First-principles data

With PET-OMat-S (machine-learned potential), we obtain for WNbFe (Imma) an arithmetic mean of the Voigt and Reuss shear moduli of 49.03 GPa, a Hill-averaged Young's modulus of 136.3 GPa, an isotropic Poisson ratio (VRH) of 0.390, a vL (polycrystal) of 4.739 km/s, a transverse acoustic velocity vT in polycrystalline form of 2.013 km/s and a θD from the mean sound velocity of 273.4 K. With PBE0+SOC, we obtain for Ag6N2O6SeS (R3) an arithmetic mean of the Voigt and Reuss shear moduli of 11.35 GPa, a Hill-averaged Young's modulus of 30.30 GPa, a largest normal-mode wavenumber at the simulation cell's Brillouin-zone center of 1047 cm-1, a mixing enthalpy with respect to R3c Ag3NO3Se and R3c Ag3NO3S of 2.473 meV/atom, an isotropic Poisson ratio (VRH) of 0.335 and a vL (polycrystal) of 2.758 km/s. With DFT-PBEsol, we obtain for Fr3At2IBr3Cl3 (Cm) an arithmetic mean of the Voigt and Reuss shear moduli of 5.54 GPa, a Hill-averaged Young's modulus of 14.25 GPa, a largest normal-mode wavenumber at the simulation cell's Brillouin-zone center of 238.9 cm-1, a mixing enthalpy with respect to R3m FrIBrCl and R3m FrAtBrCl of 0.021 meV/atom, an isotropic Poisson ratio (VRH) of 0.286 and a vL (polycrystal) of 1.809 km/s. Calculations on Au4Pb4Bi3Sb (P-43m) with PET-OMAD-S (machine-learned potential) yield an arithmetic mean of the Voigt and Reuss shear moduli of 6.13 GPa, a Hill-averaged Young's modulus of 17.84 GPa, a largest normal-mode wavenumber at the simulation cell's Brillouin-zone center of 113.0 cm-1, a mixing enthalpy with respect to F-43m AuPbSb and F-43m AuPbBi of -3.352 meV/atom and an isotropic Poisson ratio (VRH) of 0.454. With SevenNet-l3i5 (machine-learned potential), we obtain for Rh3Hg2Sb (P-3m1) (remark: doubtful: the cell is unstable against strain in DFT) an arithmetic mean of the Voigt and Reuss shear moduli of 16.22 GPa, a Hill-averaged Young's modulus of 47.13 GPa, a C11 of 205.6 GPa, a C12 of 159.3 GPa, a C13 of 134.4 GPa and a C33 of 241.8 GPa. Calculations on VRu3 (Pmm2) with MACE-MPA-0 (machine-learned potential) yield an arithmetic mean of the Voigt and Reuss shear moduli of 115.5 GPa, a Hill-averaged Young's modulus of 305.9 GPa, an isotropic Poisson ratio (VRH) of 0.324, a vL (polycrystal) of 6.463 km/s, a transverse acoustic velocity vT in polycrystalline form of 3.297 km/s and a θD from the mean sound velocity of 458.1 K. With MACE-MPA-0 (machine-learned potential), we obtain for LaZnPO (R-3m) an arithmetic mean of the Voigt and Reuss shear moduli of 48.49 GPa, a Hill-averaged Young's modulus of 125.8 GPa, a C11 of 162.0 GPa, a C12 of 72.52 GPa, a C13 of 65.62 GPa and a C33 of 203.8 GPa. Calculations on Pb6GeSn5 (P3m1) with PET-MAD-S 1.6 (machine-learned potential) yield an arithmetic mean of the Voigt and Reuss shear moduli of 14.12 GPa, a Hill-averaged Young's modulus of 37.56 GPa, a C11 of 56.92 GPa, a C12 of 28.13 GPa, a C13 of 23.87 GPa and a C33 of 66.26 GPa.